Computed values

DFT-r2SCAN run on RbKNa4P2 (P4/mmm) finished: theoretical density = 2.43 g cm⁻³, ΔE vs. competing phases = 42 meV/atom, energy of cohesion = 1.98 eV atom⁻¹
r2SCAN+U run on CoGeWO6 (P42nm, #102) finished: theoretical density = 7.31 g cm⁻³, ΔE vs. competing phases = 50 meV/atom
DFT-r2SCAN run on Mo2TlRbO8 (P-3, #147) finished: theoretical density = 4.52 g cm⁻³, ΔE vs. competing phases = 15 meV/atom, energy of cohesion = 4.95 eV atom⁻¹
DFT-r2SCAN run on betaII-lithium zinc orthosilicate finished: theoretical density = 3.54 g cm⁻³, ΔE vs. competing phases = -36 meV/atom, energy of cohesion = 5.08 eV atom⁻¹
DFT-r2SCAN run on LiRhAsO4F (P-1, #2) finished: theoretical density = 4.92 g cm⁻³, ΔE vs. competing phases = 47 meV/atom, energy of cohesion = 4.35 eV atom⁻¹
r2SCAN+U run on TiFeCsO4 (Pmma, #51) finished: theoretical density = 3.30 g cm⁻³, ΔE vs. competing phases = 53 meV/atom
r2SCAN+rVV10 run on SrLi4As2 (R-3m, #166) finished: theoretical density = 3.31 g cm⁻³, ΔE vs. competing phases = -12 meV/atom, energy of cohesion = 3.08 eV atom⁻¹
DFT-PBE run on GaErO3 (Pnma, #62) finished: theoretical density = 8.49 g cm⁻³, ΔE vs. competing phases = 50 meV/atom
DFT-r2SCAN run on Ni8FeMg2Ca (R-3m, #166) finished: theoretical density = 6.40 g cm⁻³, ΔE vs. competing phases = 31 meV/atom, energy of cohesion = 4.06 eV atom⁻¹, DOS at EF = 0.68 per eV per atom
r2SCAN+D4 run on Hf3Rh3BiSb2 (P3m1) finished: theoretical density = 11.55 g cm⁻³, ΔE vs. competing phases = 1 meV/atom
DFT-PBE run on RuZrLiSb (F-43m, #216) finished: theoretical density = 7.95 g cm⁻³, ΔE vs. competing phases = -10 meV/atom, energy of cohesion = 4.93 eV atom⁻¹
r2SCAN+U run on Co5Li2O8 (C2/m, #12) finished: theoretical density = 5.52 g cm⁻³, ΔE vs. competing phases = 64 meV/atom
DFT-PBE run on HgPtCs2 (P-3m1, #164) finished: theoretical density = 6.43 g cm⁻³, ΔE vs. competing phases = -63 meV/atom, energy of cohesion = 1.99 eV atom⁻¹, DOS at EF = 0.32 per eV per atom
r2SCAN+rVV10 run on Hf8B3Te6 (R-3m) finished: theoretical density = 10.43 g cm⁻³, energy of cohesion = 5.99 eV atom⁻¹, DOS at EF = 0.427 per eV per atom
DFT-r2SCAN run on CuCr2TeSe2Cl (P41) finished: theoretical density = 5.39 g cm⁻³, ΔE vs. competing phases = 51 meV/atom, energy of cohesion = 3.51 eV atom⁻¹
DFT-r2SCAN run on NiMgSe2 (P-3m1, #164) finished: theoretical density = 5.39 g cm⁻³, ΔE vs. competing phases = 68 meV/atom, energy of cohesion = 3.69 eV atom⁻¹